First-principles data

HSE06 run on HfZr6In (Amm2), -1.6% uniaxial strain along [001] finished: density of electronic states g(E) within roughly 0.4 eV on either side of the Fermi level = 0.927 states/eV per atom, strain energy per atom = 2.181 meV per atom, uniaxial tensile stress (negative in compression) = -2.030 GPa
r2SCAN+D3(BJ) run on Mo2Re2SSe7 (Cm), +1.6% axial strain along [001] at fixed cross-section finished: density of electronic states g(E) within roughly 0.4 eV on either side of the Fermi level = 0.182 states/eV per atom, strain energy per atom = 2.425 meV per atom, uniaxial tensile stress (negative in compression) = 2.469 GPa
LDA run on Y2ScZn6Al6 (Fmmm), +2.4% uniaxial deformation along [001] finished: density of electronic states g(E) within roughly 0.4 eV on either side of the Fermi level = 0.302 states/eV per atom
HSE06 run on Sr2CaMgCu4Sb4 (C2/m), +1% biaxial strain in the (001) plane finished: density of electronic states g(E) within roughly 0.4 eV on either side of the Fermi level = 0.054 states/eV per atom
LDA run on Hf2ZrNbO8 (P-42m) finished: density of electronic states g(E) within roughly 0.4 eV on either side of the Fermi level = 0.412 states/eV per atom
r2SCAN run on Ti2Al3Ir3 (R-3m) finished: density of electronic states g(E) within roughly 0.4 eV on either side of the Fermi level = 0.418 states/eV per atom, Voigt–Reuss–Hill shear modulus = 115.0 GPa, Hill-averaged Young's modulus = 287.3 GPa, elastic stiffness constant C11 = 375.1 GPa, elastic stiffness constant C12 = 101.6 GPa, elastic stiffness constant C13 = 96.44 GPa
HSEsol run on In8N4P2SbAs (Cm) finished: density of electronic states g(E) within roughly 0.4 eV on either side of the Fermi level = 0.095 states/eV per atom
LDA run on Zr4NiGa (P4/mcc), under 3 GPa pressure finished: density of electronic states g(E) within roughly 0.4 eV on either side of the Fermi level = 1.242 states/eV per atom
r2SCAN run on TiRu6Si5 (Cmmm), -1% uniaxial deformation along [010] finished: density of electronic states g(E) within roughly 0.4 eV on either side of the Fermi level = 0.168 states/eV per atom, strain energy per atom = 1.206 meV per atom, uniaxial tensile stress (negative in compression) = -2.988 GPa
SCAN run on tetragonal YBa2Cu3O6 (P4/mmm) (remark: doubtful) finished: density of electronic states g(E) within roughly 0.4 eV on either side of the Fermi level = 0.353 states/eV per atom
r2SCAN run on TaMoCN (P3m1) finished: density of electronic states g(E) within roughly 0.4 eV on either side of the Fermi level = 0.375 states/eV per atom
r2SCAN run on CoPd2NiSi4 (Pm) finished: density of electronic states g(E) within roughly 0.4 eV on either side of the Fermi level = 0.268 states/eV per atom